Compound, Symmetry, System, Theory, Remark, Result
orthorhombic HfO2, Pca21, "Ta-Sr pair (Ta_Hf–Sr_Hf), charge -2, spin 1/2, about C1 symmetry, nucleus: Ta with 7 O at 1.90 to 2.30 Å, part of the defect and with the most spin", DD-PBE0 on HSE06 geometries, "transition-metal guests' couplings missed their lab check; much of the isotropic part may be the PAW potential's error; the PAW potential made test molecules' isotropic parts too large; the electron may be partly the host's own; the orbital term is left out, and may be large; the isotropic part lacks core polarization", isotropic hyperfine interaction parameter for tantalum-181 -558 MHz
wurtzite AlN co-doped with Ca (16.7% of cation sites) and Ti (16.7% of cation sites), -, "(0001) film, -1% biaxial strain, Al32Ca8Ti8N48 SQS cell, homogeneous polarization switching via the h-BN-like structure", DFT (PBEsol), not checked against measurements, polarization switching barrier 356.7 meV per formula unit; energy difference between the reversed and initial states at fixed dopant positions -5.0 meV per formula unit; half the switched polarization along c 123.1 μC/cm2